Computed values

- rhombohedral bismuth(III) iodide, two-dimensional structure, layer count 2: DFT-LDA hole mass (harmonic mean over directions) 2.000 m_e
- copper monoxide (P4₂/mmc), neutral O vacancy, in the oxygen-rich limit, using a cell of 32 atoms: SevenNet-0 (machine-learned potential) defect formation energy 1.74 eV
- beta-gallium monotelluride: r²SCAN+D3(BJ) lattice constant a 4.068 Å, lattice constant c 16.98 Å, density 5.386 g/cm³, mean distance to the nearest neighbour 2.545 Å, mean spacing of the layers 8.488 Å; vs measured: a = 4.06, c = 16.96 Å (GaS type); GaTe (monoclinic, C2/m): density = 5.44 g/cm³
- magnesium monoxide (Fm-3m): HSE06 hybrid DFT calculated widest gap near the Fermi level 6.611 eV, calculated gap between filled and empty levels 6.611 eV; vs measured: band gap = 7.8 eV (rock-salt, approximate)
- Ga4AlP2As3 (R3m): PET-OMat-S (machine-learned potential) elastic constant C44 37.26 GPa, Poisson's ratio (Hill average) 0.239, Vickers hardness (empirical estimate) 6.340 GPa, longitudinal speed of sound in a polycrystal 5.301 km/s, transverse speed of sound in a polycrystal 3.103 km/s, elastic Debye temperature 362.5 K
- ordered Zr₀.₅Ti₀.₅Te₂ (P2/m), two-dimensional structure, layer count 2: PBE+D3(BJ) (remark: doubtful: the k-mesh, or the interpolation on it, may be too coarse) density of states within about 0.2 eV of the Fermi level 0.342 states/eV per atom
- InGaNAs (R3m), (11-20) surface, 5.7 Å film: DFT (PBE) electron affinity 4.70 eV
- α-sodium aluminum dioxide (R-3m), (11-20) face, 5.7 Å thick: r2SCAN meta-GGA surface energy 1.42 J/m2
- FeGa₂F₉ (iron gallium fluoride) (P-3m1): DFT (PBE) volume 14.3 Å³/atom
- ordered AlAs₀.₂₅Sb₀.₇₅ (Cm), neutral As vacancy, 32-atom supercell: DFT (PBEsol) (remark: doubtful: the moment doesn't fit the electron count, so bands are partly filled on this k-mesh) net spin moment of the cell 0.663 μB, largest spin moment on one atom 0.039 μB
- nickel monosilicide (Pmmn), (010) face, 6.5 Å thick: DFT-LDA work function 4.95 eV; vs measured: NiSi (Pnma): work function = 4.84 eV
- tetragonal scheelite BiVO4 (I41/a), Ge substituting for Bi, 1 in 4: DFT (PBEsol) substitution energy 1.76 eV